Calculated properties

We ran r2SCAN meta-GGA on Au1 Ca1 In4 (Cmcm, no. 63) and found that its average Bader charge of Ca is 1.39 e, its average Bader charge of Au is -1.29 e and its average Bader charge of In is -0.03 e.

We ran r2SCAN meta-GGA on magnesium silver antimonide (MgAgSb) (F-43m, no. 216) and found that its average Bader charge of Mg is 1.59 e, its average Bader charge of Ag is -0.13 e and its average Bader charge of Sb is -1.46 e.

We ran r2SCAN+rVV10 on Bi3 Ca1 S6 (P21/m, no. 11) and found that its average Bader charge of Ca is 1.54 e, its average Bader charge of Bi is 1.38 e and its average Bader charge of S is -0.95 e.

We ran r2SCAN meta-GGA on Mg5In (P-62m) and found that its average Bader charge of In is -3.18 e.

We ran r2SCAN+U on NaV2O4 (Pmmn) and found that its average Bader charge of Na is 0.90 e, its average Bader charge of V is 2.04 e and its average Bader charge of O is -1.25 e.

When C6H8BrN (Pnma, no. 62) is calculated with r2SCAN+rVV10, the average Bader charge of C is 0.16 e, the average Bader charge of H is 0.14 e, the average Bader charge of N is -1.38 e and the average Bader charge of Br is -0.74 e.

When Cl6 Cs2 Li1 Np1 (Fm-3m, no. 225) is calculated with r2SCAN+U, the average Bader charge of Cs is 0.88 e, the average Bader charge of Li is 0.92 e, the average Bader charge of Np is 2.08 e and the average Bader charge of Cl is -0.80 e.

We ran r2SCAN meta-GGA on Ga1 La2 (Pnma, no. 62) and found that its average Bader charge of La is 0.87 e and its average Bader charge of Ga is -1.74 e.